According to HSE06, Ba2CaSnSe2S2 (space group No. 10) (remark: doubtful: it includes the strain energy of another functional's geometry) has a ΔH_mix relative to Ba2CaSnSe4 (P2/m) and Ba2CaSnS4 (P2/m) of 17.06 meV atom⁻¹.